Computed values

F at a vacancy of Ni near Ni on Al's site in Al3Ni2 (P-3m1, no. 164) (replacing one 1a Al atom) was studied in DFT-r2SCAN (remark: not checked against measurements), where its formation energy relative to that of off-center F on Al's site, at the 1a Al site equals -0.81 eV.